- Zr2Ru3Al (P4/mmm): DFT-r2SCAN interband ε2 (0.5 eV) 23, interband ε2 (0.75 eV) 10, interband ε2 (1 eV) 7.9, interband ε2 (1.25 eV) 15, interband ε2 (1.5 eV) 19, interband ε2 (2 eV) 20
- barium silver germanide BaAg4Ge (No. 63): DFT-r2SCAN interband ε2 (0.5 eV) 55, interband ε2 (0.75 eV) 59, interband ε2 (1 eV) 39, interband ε2 (1.25 eV) 31, interband ε2 (1.5 eV) 22, interband ε2 (2 eV) 15
- Y4NSe2S (No. 10): DFT-r2SCAN interband ε2 (3 eV) 3.3, interband ε2 (5 eV) 6.2
- Pt-Zn-Al compound Pt2ZnAl2 (No. 164): DFT-r2SCAN interband ε2 (0.5 eV) 15, interband ε2 (0.75 eV) 18, interband ε2 (1 eV) 15, interband ε2 (1.25 eV) 12, interband ε2 (1.5 eV) 16, interband ε2 (2 eV) 10
- Li-Pt-In compound LiPtIn2 (No. 225): DFT-r2SCAN interband ε2 (0.5 eV) 23, interband ε2 (0.75 eV) 10, interband ε2 (1 eV) 7.3, interband ε2 (1.25 eV) 6.9, interband ε2 (1.5 eV) 6.3, interband ε2 (2 eV) 8.7
- Ta2GeC (No. 194): DFT-r2SCAN interband ε2 (3 eV) 17, interband ε2 (5 eV) 12
- titanium tungsten arsenide Ti2W3As4 (No. 8): DFT-r2SCAN interband ε2 (3 eV) 15, interband ε2 (5 eV) 12
- copper vanadium sulfide Cu3V4S8 (No. 8): DFT-r2SCAN interband ε2 (3 eV) 7.2, interband ε2 (5 eV) 6.4
- K-In-Sn compound K6InSn2 (No. 166): DFT-r2SCAN interband ε2 (0.5 eV) 5.5, interband ε2 (0.75 eV) 11, interband ε2 (1 eV) 7.6, interband ε2 (1.25 eV) 6.4, interband ε2 (1.5 eV) 21, interband ε2 (2 eV) 6.6
- Sc-Zr-Ga compound Sc2ZrGa3 (No. 65): DFT-r2SCAN interband ε2 (3 eV) 16, interband ε2 (5 eV) 7.7
- Mg-Ni-Bi compound Mg4NiBi2 (No. 140): DFT-r2SCAN interband ε2 (3 eV) 13, interband ε2 (5 eV) 5.4
- scandium chromium boride ScCr2B6 (No. 191): DFT-r2SCAN interband ε2 (3 eV) 11, interband ε2 (5 eV) 9.9